DFT results

| compound | system | theory | remark | C<sub>Q</sub>(¹⁷O) [MHz] | integrated spin magnetization in the atom's Voronoi volume [electrons] |
|---|---|---|---|---|---|
| ferroelectric orthorhombic hafnium oxide | O<sub>i</sub>–O<sub>i</sub>, charge -1, spin 1/2, about C1 symmetry, nucleus: O with 1 O at 2.01 Å and 3 Hf at 2.05 to 2.29 Å, part of the defect, 2.01 Å from the atom with the most spin | r2SCAN on HSE06 geometries | this charge is never the stable one; the electron may be partly the host's own | -5.81 | 0.364 |